hydroxylated (101) face of α-cristobalite SiO2 with 4.9 OH nm⁻² present as single silanols, band of the O-H stretch of weakly hydrogen-bonded OH bonded to Hf and Si (one mode per cell) at the reacting site after the step O-HfBr3* + H2S → O-HfBr2(SH)* + HBr (earlier: HfBr4 binds at O-H and loses Br as HBr), 1.6 nm² cell
functional: PBEsol
remark: not checked against measurements; the product may have lower forms
IR band intensity per simulation cell (electric field along the surface normal): 1.1 km/mol